Task: estimate the PBEsol result for K2HfWO6 (Fm-3m) (remark: doubtful).
Answer: mean electron mass 0.45 m_e

Task: estimate the r²SCAN result for ZnPb₂S₃ (Immm).
Answer: mean electron mass 0.25 m_e

Task: estimate the TASK result for K3Au3H4F2 (Cm) (remark: doubtful).
Answer: mean electron mass 0.90 m_e

Task: estimate the r2SCAN+D3(BJ)-ATM result for Ba₂AlTaO₆ (Fm3̄m).
Answer: mean electron mass 0.92 m_e

Task: estimate the r²SCAN result for Mg2LaTaSe6 (R-3) (remark: doubtful).
Answer: mean electron mass 0.48 m_e

Q: What does PBEsol give for ordered AgZnAl₀.₅Ga₀.₅Se₃ (P1) (remark: doubtful: the gap is so narrow that the bands may be inverted)?
A: The mean electron mass is 0.07 m_e.

Task: estimate the AK13 result for K5AgO2Te (P4/mmm) (remark: doubtful).
Answer: mean electron mass 1.44 m_e

Task: estimate the HSE06 result for ZnInAsSe (R3m).
Answer: mean electron mass 0.07 m_e

Q: What does LMBJ give for RbNaAg2Se2 (P-3m1)?
A: The mean electron mass is 0.19 m_e.

Q: What does r²SCAN give for LiAg4Cl5 (I4/m)?
A: The mean electron mass is 0.32 m_e.

Q: What does PBEsol give for AgGaGeSe₄ (I4̄)?
A: The mean electron mass is 0.13 m_e.

Q: What does LAK give for AgAuPbO₂ (C2/c)?
A: The mean electron mass is 0.45 m_e.

Q: What does r2SCAN+rVV10 give for ordered SnSi₀.₇₅Ge₀.₂₅Se₃ (P1)?
A: The mean electron mass is 1.08 m_e.

Q: What does LDA give for YScAg₂S₄ (Cmm2)?
A: The mean electron mass is 1.14 m_e.

Task: estimate the HSE06 result for BeZn₃S₂Se₂ (Amm2).
Answer: mean electron mass 0.21 m_e

Q: What does r2SCAN+D3(BJ) give for ordered AsSeI₀.₂₅Br₀.₇₅ (Cm) (remark: doubtful)?
A: The mean electron mass is 0.27 m_e.